DFT results

Formula & Symmetry & Functional & Mean linear thermal expansion coefficient at 300 K (full QHA, PBEsol) [10⁻⁶/K] \\
\hline
Sr2TiNbO6 & I4/m & PBEsol, fully quasi-harmonic & 10.4 \\